DFT results

Crystal	Symmetry	Method	Result
LaW2N3	C2/m	DFT-r2SCAN	magnetization M 0.0 μ_B/atom
barium hafnium niobium oxide Ba₂HfNb₄O₉	No. 123	DFT-r2SCAN	density ρ 7.40 g/cm³; E_compound − E_competing phases 1 meV per atom; cohesive energy (E_coh) 6.83 eV atom⁻¹; DOS(EF) 0.16 per eV per atom